Calculated properties

crystal & space group & case & theory & remark & density of states within about 0.2 eV of the Fermi level [states/eV per atom] \\
\hline
(110) Hf5MnRh4 surface & P4/mmm, tetragonal & slab thickness = 9.0 Å & hybrid DFT (HSE06) & doubtful & 0.375 \\
(001) CaLa4N4 surface & I4/m, tetragonal & slab thickness = 10.5 Å & hybrid DFT (HSE06) & - & 0.194 \\